First-principles data

crystal, space group, system, theory, result
CsCaP (cesium calcium phosphide), P4/nmm, "potassium-for-calcium substitution, substituted fraction x = 1/8", DFT (PBEsol), substitution energy 2.7 eV
K2N2Cl, C2/m, "(010) surface, 8.4 Å film", r2SCAN meta-GGA, DOS within ~0.2 eV of E_F 0.640 states/eV per atom